With PBEsol+DMFT, we obtain for V5Te4 (space group I4/m) (under +0.75% shear between [001] and [110]) a maximum dynamically screened moment of a d shell in the paramagnetic state of 0.525 Bohr magnetons, a largest instantaneous d-shell magnetic moment of 1.942 Bohr magnetons and a quasiparticle mass enhancement of 1.720.
With GGA-PBEsol, we obtain for Pb3ZnS4 (space group Pmm2) a computed smallest valence-to-conduction band gap at the same k-point of 0.251 eV.
With HSE, we obtain for In4Al3Sb7 (space group R3m) (under biaxial strain of -1.5% in the (0001) plane) a computed electronic band gap of 0.9 eV.
With r²SCAN, we obtain for BaSrZrTaO6 (space group P4/nmm) a mean density of states in a window of roughly ±0.4 eV centred on E_F of 0.197 states/eV per atom.
Calculations on Y6Ga2O (space group Fm-3m) with HSE yield a mean density of states in a window of roughly ±0.2 eV centred on E_F of 0.670 states/eV per atom.
Calculations on ZnCd4Se2Te3 (space group Cm) with PET-MAD-S 1.6 (machine-learned potential) yield a volume of 31 Å^3/atom.
Calculations on LiNbO3-type ZnTiO3 (space group R3c) (+3.6% uniaxial strain along [0001]) with rigid-ion Morse (force field) yield a volume of 10 Å^3/atom.
With GGA-PBEsol, we obtain for HfMn2Cu3 (space group P4/mmm) a magnetic moment of 0.0 Bohr magnetons per atom.